First-principles data

1. BiHgP (#160): OFR2 E_f 0.1 eV atom⁻¹
2. CaCd2Cs2S4 (#12): r2SCAN+SOC E_f -1.4 eV atom⁻¹
3. Ag3AsSSe3 (Cm): DFT (PBEsol) E_f 0.0 eV atom⁻¹
4. P6PtSr (#12): RPA@r2SCAN E_f -0.5 eV atom⁻¹
5. F6LaNaRb2 (#87): PET-MAD-S 1.6 (machine-learned potential) E_f -3.5 eV atom⁻¹
6. Ag6InGe (Fmmm): SevenNet-0 (machine-learned potential) E_f 0.0 eV atom⁻¹
7. MnRuV4 (#123): MS0 (remark: doubtful: it includes the strain energy of another functional's geometry) E_f -0.3 eV atom⁻¹
8. chalcopyrite AgAlS2 (I-42d): PET-OMAD-S (machine-learned potential) E_f -0.8 eV atom⁻¹
9. Ge12Pb3Sn (#6): DFT (r2SCAN) E_f 0.1 eV atom⁻¹
10. Au2CoNi2 (#107): PET-OMat-S (machine-learned potential) E_f 0.1 eV atom⁻¹
11. B2Fe (#59): SevenNet-l3i5 (machine-learned potential) (remark: doubtful: it relaxed to a cell whose proportions differ from the given one's by over 8%) E_f -0.3 eV atom⁻¹
12. PbSe3Sn2 (#71): hybrid DFT (HSE06) E_f -0.5 eV atom⁻¹
13. AuIn4Ni7 (#187): DFT (r2SCAN) E_f 0.0 eV atom⁻¹
14. ClNaO2 (#63): DFT-LDA E_f -1.1 eV atom⁻¹; vs experiment: ClNaO2 (C2/c): formation enthalpy -72.65 kcal/mol (298 K)
15. O2SeTm2 (#164): DFT (r2SCAN) (remark: doubtful: it includes the strain energy of another functional's geometry) E_f -3.3 eV atom⁻¹
16. GaIn2N3 (#115): MS2 (remark: doubtful: it includes the strain energy of another functional's geometry) E_f -0.1 eV atom⁻¹